DFT results

a bilayer of ZrSSe (Se-Zr-S from the bottom) on SnSe2 in AbC AbC stacking, sites lettered from the bottom, anions in capitals, strained to a common lattice
functional: rev-vdW-DF2 with spin-orbit coupling
remark: not checked against measurements
Γ-point valence band edge referenced to the upper vacuum level: -5.830 eV
layer-resolved VBM weight (layer 1, numbered bottom to top): 91 %
layer-resolved VBM weight (layer 2, numbered bottom to top): 9 %
M-valley conduction band edge E$_{c}$ relative to the vacuum level on the upper side: -5.374 eV
layer 1 contribution to the CBM (layers counted from the bottom): 38 %
layer 2 contribution to the CBM (layers counted from the bottom): 62 %

(101)-oriented α-cristobalite SiO$_{2}$ with surface concentrations of 2.4 × 10¹⁴ OSi(CH3)3/cm² and 2.4 × 10¹⁴ OH/cm², C atom (in a molecule with no bond to the surface; bonded to 2 H and 2 C; one of 2 alike) of intact adsorbed BuPO3H2, areal coverage of 0.61 per square nanometer
functional: HSE06 ΔSCF on r2SCAN+rVV10 geometries
remark: its lab check passed, but had no case like this; one of several forms of this termination
C 1s binding energy (referenced to the vacuum level of the adsorbate-free surface, calibrated to one measured line): 290.14 eV

HfSiO$_{4}$ (amorphous), reaction Hf-O + H2S → Hf-SH + H-O of one molecule with one Hf-O bond, TS, one representative scissile bond (originally 2.06 Å), attacked Hf centre bound to 6 O, leaving-group O bound to 3 Hf at 111° and 115° to the scissile bond
functional: r2SCAN+rVV10
remark: a learned potential made the glass; other bonds change too; the attacked bond doesn't fully break
imaginary frequency ω$_{i}$ of the unstable mode in an otherwise rigid glass: 621 cm^-1
internuclear distance r between the attacked hafnium and the leaving oxygen: 2.14 Å
r(Hf_attacked–S_molecule): 3.20 Å
distance between the S of the molecule and the transferred H: 1.66 Å
d(O_leaving–H_transferred): 1.18 Å

Mn on the Cu site at the CSL interface between Al-terminated θ-CuAl$_{2}$(001) and Ta-terminated TaN(0001) in the WC structure, 1.08 nm² of interface per solute atom, surface cell ratio 3:15, relative rotation 15°, residual TaN strain 0.1% / -3.7%
functional: GGA-PBEsol
remark: the same calculation in r2SCAN missed its lab check; an idealized interface, with no sites tried inside the TaN; may depend strongly on the coverage; the conductor would break within itself first; the fracture surfaces are metastable
Rice-Wang change in work of separation per solute atom, solute on the CuAl$_{2}$ fracture surface (negative if embrittling): -0.31 eV